## NbIrIn (P-62m, hexagonal)
r²SCAN results
formation energy from the elements: -0.4 eV per atom

## SbSeCl (P21/m, monoclinic), neutral antisite selenium on the chlorine sublattice, 24-atom supercell, referenced to the pure elements
rev-vdW-DF2 results
remark: doubtful: it includes the strain energy of another functional's geometry
formation energy E_f: 1.5 eV

## FeCuO3(0001) surface (R-3, rhombohedral), slab thickness = 9.1 Å
r²SCAN results
remark: not the ground state
surface energy σ: 0.6 J/m²

## MgSc5N6(010) surface (C2/m, monoclinic), slab thickness = 14.2 Å
GGA-PBEsol results
work function: 4.2 eV